| Crystal | Symmetry | System | Theory | Average Pt 4f7/2 screening shift [eV] |
|---|---|---|---|---|
| ThPtP | P-6m2 | element: Pt | r²SCAN | 0.74 |